First-principles data

1. Ba5Sb3P (#36): DFT-r2SCAN V/N 39.7 Å^3/atom
2. WN2 (#187), -2.4% biaxial strain in the (10-10) plane: DFT-PBEsol energy relative to the unstrained structure 31.85 meV per atom, average in-plane stress (tensile positive) -23.28 GPa
3. Mg2IrCu3 (#166): DFT-PBEsol V/N 14.3 Å^3/atom
4. Cd5HgSe4Te2 (#156): GAM (remark: without LO-TO splitting) highest-frequency Γ mode without LO–TO splitting 171 cm-1
5. W2RuPt (#47): DFT-r2SCAN total EPC strength λ 0.593, electron MFP at room temperature 8.733 nm
6. rock-salt HfN (#225), +2.4% uniaxial strain along [111], other dimensions held: DFT-r2SCAN mean distance to the closest neighbouring atom 2.281 Å, d_min(Hf–first shell) 2.281 Å, d_max from Hf to its first coordination shell 2.281 Å
7. Cd2HgZnS4 (P3m1): BLYP hole effective mass mh* harmonically averaged over directions 0.236 m_0
8. K2ScCl5 (P4/mmm): DFT-PBEsol (remark: doubtful) conduction-band effective mass 2.58 m_0
9. SbSe (#164): r2SCAN+D3(BJ) V/N 27.8 Å^3/atom
10. Na3In3Se4S2 (#12): SOGGA11 V/N 24.2 Å^3/atom
11. Ca2VAsO7 (#8), +1% uniaxial strain along [100]: DFT (LDA) calculated band gap 3.47 eV
12. LaSc2F3At6 (#8): DFT-r2SCAN (remark: doubtful: it includes the strain energy of another functional's geometry) heat of formation -2.38 eV per atom
13. BaMg2O3 (#71), at 2 GPa: DFT-r2SCAN (remark: without LO-TO splitting) highest-frequency Γ mode without LO–TO splitting 544 cm-1
14. Ti2Si3C5 (#156): DFT-HSE06 calculated band gap 1.48 eV
15. ordered CdS0.5Se0.5 (#122): DFT (LDA) lowest q = 0 optical phonon frequency ν_opt (minus sign if imaginary) 45.11 cm-1
16. BaMg2Zn2 (Cmmm): DFT (LDA) (remark: doubtful) electronic density of states near the Fermi level (within about 0.2 eV) 0.605 states/eV per atom